DFT results

DFT (PBEsol) predicts that Mo2Ni3P (P63/mmc) (-2.25% biaxial strain in the (10-10) plane, other dimensions held) has a mean distance to the nearest neighbour of 2.362 Å, a shortest distance from P to its first shell of neighbours of 2.238 Å and a longest distance from P to its first shell of neighbours of 2.251 Å.
PET-OMat-S (machine-learned potential) predicts that Sn3SiO8 (Pmmm) (+1% biaxial strain in the (010) plane) has an energy relative to the unstrained cell of 3.248 meV/atom and a mean in-plane stress, positive in tension of 4.411 GPa.
Experimentally, FeB (Pnma) has a saturation moment per atom of 0.56 μB (extrapolated to 0 K). DFT-LDA predicts that β-FeB (Pnma) (spins alternating (010) planes) has a net magnetic moment of 0.00 μB per atom.
DFT (PBEsol) predicts that ordered Hf0.5Ti0.5O2 (Pmn2_1) (-1.5% [010] uniaxial strain) has a longest distance from Hf to its first shell of neighbours of 2.086 Å and a mean transverse strain of 0.627 %.